PBEsol on HSE06 geometries gives the F_{i}–Mn_{Ga} complex in wurtzite GaN (P6_3mc) (charge -1, spin 2, about Cs symmetry, nucleus: Ga with 4 N at 1.94 to 1.95 Å, 3.19 Å from the atom with the most spin, mean of 2 alike) a ⁶⁹Ga quadrupolar coupling constant C_Q of 2.08 MHz and a Voronoi atomic spin population ρ of 0.012 electrons.
DD-PBE0 on HSE06 geometries predicts that the Li_{i}–C_{O} complex in monoclinic Ga2O3 (charge 0, spin 1/2, on the O site with 4 Ga at a mean 2.01 Å, about C1 symmetry, nucleus: Ga with 3 O at 1.82 to 1.94 Å, 1 C at 1.92 Å and 1 Li at 2.33 Å, 1.92 Å from the atom with the most spin) (remark: this charge is never the stable one; the sign means little, as η is near 1) has a ⁶⁹Ga quadrupolar coupling constant C_Q of 39.1 MHz.